DFT results

When interstitial C in Mg17GaAl11 (Cm) is calculated with MS2, the interstitial carbon binding energy is -1.41 eV, the change in cell volume induced by one extra carbon atom is -0.2 Å^3 and the Δμ_tot of the cell upon incorporation of a single C atom is 0.00 μB.
We ran r²SCAN on interstitial C in Nb5N6 (P63/mcm) (remark: with one N atom pushed out of its site) and found that its interstitial carbon binding energy is -3.94 eV and its change in cell volume induced by one extra carbon atom is 7.9 Å^3.
We ran r²SCAN on interstitial C in NdNi6Ge4 (P-6m2) (remark: 4f moments left out) and found that its interstitial carbon binding energy is -2.39 eV, its change in cell volume induced by one extra carbon atom is 8.6 Å^3 and its Δμ_tot of the cell upon incorporation of a single C atom is 0.00 μB.
When a C interstitial (C(i)) in NScZr (P-6m2, #187) is calculated with r²SCAN, the interstitial carbon binding energy is 1.53 eV, the change in cell volume induced by one extra carbon atom is 5.2 Å^3 and the Δμ_tot of the cell upon incorporation of a single C atom is 0.74 μB.
When interstitial C in Pd5B (P21/c) is calculated with r²SCAN, the interstitial carbon binding energy is -1.65 eV, the change in cell volume induced by one extra carbon atom is 8.2 Å^3 and the Δμ_tot of the cell upon incorporation of a single C atom is 0.00 μB.
We ran r²SCAN on a C interstitial (C(i)) in Bi2Mg4O9 (P-3c1, #165) and found that its interstitial carbon binding energy is 0.39 eV, its change in cell volume induced by one extra carbon atom is 22.6 Å^3 and its Δμ_tot of the cell upon incorporation of a single C atom is 0.00 μB.
We ran r²SCAN on a C interstitial (C(i)) in Pt8Re2Rh (C2/m, #12) and found that its interstitial carbon binding energy is -1.72 eV, its change in cell volume induced by one extra carbon atom is 8.7 Å^3 and its Δμ_tot of the cell upon incorporation of a single C atom is 0.00 μB.
We ran r²SCAN on a C interstitial (C(i)) in Fe2MnSn3 (Cmmm, #65) and found that its interstitial carbon binding energy is -3.17 eV, its change in cell volume induced by one extra carbon atom is 23.3 Å^3 and its Δμ_tot of the cell upon incorporation of a single C atom is 0.32 μB.
When interstitial C in BaDyFe4O7 (P1) is calculated with r²SCAN+U (remark: 4f moments left out), the interstitial carbon binding energy is -3.08 eV, the change in cell volume induced by one extra carbon atom is 20.8 Å^3 and the Δμ_tot of the cell upon incorporation of a single C atom is -2 μB.
When a C interstitial (C(i)) in Ba2GaZn (P21/m, #11) is calculated with r²SCAN, the interstitial carbon binding energy is -1.46 eV, the change in cell volume induced by one extra carbon atom is 9.3 Å^3 and the Δμ_tot of the cell upon incorporation of a single C atom is 0.04 μB.
We ran r²SCAN on a C interstitial (C(i)) in GeIrNb (Pnma, #62) and found that its interstitial carbon binding energy is -1.92 eV, its change in cell volume induced by one extra carbon atom is 6.4 Å^3 and its Δμ_tot of the cell upon incorporation of a single C atom is 0.00 μB.
When interstitial C (C(i)) in ordered Hf0.2Zr0.8C (I4/mmm, #139) is calculated with r²SCAN, the interstitial carbon binding energy is -3.28 eV, the change in cell volume induced by one extra carbon atom is 12.1 Å^3 and the Δμ_tot of the cell upon incorporation of a single C atom is 0.00 μB.
We ran r²SCAN on a C interstitial (C(i)) in m-Al13Co4 (C2/m, #12) and found that its interstitial carbon binding energy is -1.89 eV, its change in cell volume induced by one extra carbon atom is 6.0 Å^3 and its Δμ_tot of the cell upon incorporation of a single C atom is 0.00 μB.
When a C interstitial (C(i)) in ordered CdSe0.25S0.75 (Pmn21, #31) is calculated with r²SCAN+rVV10, the interstitial carbon binding energy is -4.87 eV, the change in cell volume induced by one extra carbon atom is 15.7 Å^3 and the Δμ_tot of the cell upon incorporation of a single C atom is 2 μB.
When a C interstitial (C(i)) in N7Zr8 (C2/m, #12) is calculated with r²SCAN, the interstitial carbon binding energy is 1.74 eV, the change in cell volume induced by one extra carbon atom is 1.7 Å^3 and the Δμ_tot of the cell upon incorporation of a single C atom is 0.00 μB.
When a C interstitial (C(i)) in As4Li5 (C2/m, #12) is calculated with r²SCAN, the interstitial carbon binding energy is -2.83 eV, the change in cell volume induced by one extra carbon atom is 10.3 Å^3 and the Δμ_tot of the cell upon incorporation of a single C atom is 0.00 μB.
We ran r²SCAN on a C interstitial (C(i)) in perovskite GaGdO3 and found that its interstitial carbon binding energy is -6.58 eV, its change in cell volume induced by one extra carbon atom is 15.1 Å^3 and its Δμ_tot of the cell upon incorporation of a single C atom is 0.00 μB.
When a C interstitial (C(i)) in Ba2LaO3 (Immm, #71) is calculated with r²SCAN, the interstitial carbon binding energy is -2.03 eV, the change in cell volume induced by one extra carbon atom is 20.1 Å^3 and the Δμ_tot of the cell upon incorporation of a single C atom is 0.00 μB.
We ran r²SCAN on a C interstitial (C(i)) in Ge2Pt7Tb (I4/mmm, #139) and found that its interstitial carbon binding energy is -1.43 eV and its change in cell volume induced by one extra carbon atom is 9.7 Å^3.
We ran r²SCAN on a C interstitial (C(i)) in B2Co9Si4 (I-42m, #121) and found that its interstitial carbon binding energy is -2.08 eV, its change in cell volume induced by one extra carbon atom is 5.3 Å^3 and its Δμ_tot of the cell upon incorporation of a single C atom is 1.33 μB.
When interstitial C in Sc3InN2 (P63/mmc) is calculated with r²SCAN, the interstitial carbon binding energy is -2.34 eV, the change in cell volume induced by one extra carbon atom is 4.8 Å^3 and the Δμ_tot of the cell upon incorporation of a single C atom is 0.00 μB.
We ran r²SCAN on interstitial C in TaPd6Ag (P4/mmm) and found that its interstitial carbon binding energy is -1.27 eV, its change in cell volume induced by one extra carbon atom is 7.6 Å^3 and its Δμ_tot of the cell upon incorporation of a single C atom is 0.00 μB.
When a C interstitial (C(i)) in BeNi2Si (Fm-3m, #225) is calculated with r²SCAN, the interstitial carbon binding energy is -2.89 eV, the change in cell volume induced by one extra carbon atom is 10.4 Å^3 and the Δμ_tot of the cell upon incorporation of a single C atom is 0.00 μB.
We ran r²SCAN on interstitial C in CoB (Pnma) and found that its interstitial carbon binding energy is -4.27 eV, its change in cell volume induced by one extra carbon atom is 8.7 Å^3 and its Δμ_tot of the cell upon incorporation of a single C atom is 0.00 μB.
We ran r²SCAN on a C interstitial (C(i)) in Ge5Pt2 (C2/c, #15) and found that its interstitial carbon binding energy is -2.48 eV, its change in cell volume induced by one extra carbon atom is 10.4 Å^3 and its Δμ_tot of the cell upon incorporation of a single C atom is 0.00 μB.
When a C interstitial (C(i)) in BaNb7O9 (P4/mmm, #123) is calculated with r²SCAN, the interstitial carbon binding energy is 0.24 eV, the change in cell volume induced by one extra carbon atom is 6.2 Å^3 and the Δμ_tot of the cell upon incorporation of a single C atom is 0.00 μB.
When interstitial C in Ir2BeGa (Fm-3m) is calculated with MS2, the interstitial carbon binding energy is -3.26 eV, the change in cell volume induced by one extra carbon atom is 7.9 Å^3 and the Δμ_tot of the cell upon incorporation of a single C atom is 0.00 μB.
When a C interstitial (C(i)) in wurtzite GaN is calculated with r²SCAN, the interstitial carbon binding energy is -5.87 eV, the change in cell volume induced by one extra carbon atom is 14.1 Å^3 and the Δμ_tot of the cell upon incorporation of a single C atom is 2 μB.
We ran r²SCAN on a C interstitial (C(i)) in Al4LaNi2Zn (Immm, #71) and found that its interstitial carbon binding energy is -1.89 eV, its change in cell volume induced by one extra carbon atom is 8.0 Å^3 and its Δμ_tot of the cell upon incorporation of a single C atom is 0.00 μB.
We ran r²SCAN on a C interstitial (C(i)) in AlGe (P-1, #2) and found that its interstitial carbon binding energy is -2.14 eV, its change in cell volume induced by one extra carbon atom is 12.1 Å^3 and its Δμ_tot of the cell upon incorporation of a single C atom is 0.00 μB.
When a C interstitial (C(i)) in STa2 (Pbcm, #57) is calculated with r²SCAN, the interstitial carbon binding energy is -0.51 eV, the change in cell volume induced by one extra carbon atom is 6.4 Å^3 and the Δμ_tot of the cell upon incorporation of a single C atom is 0.00 μB.
When interstitial C in Zr3Al3C5 (P63/mmc) is calculated with r²SCAN, the interstitial carbon binding energy is -3.56 eV, the change in cell volume induced by one extra carbon atom is 11.8 Å^3 and the Δμ_tot of the cell upon incorporation of a single C atom is 0.00 μB.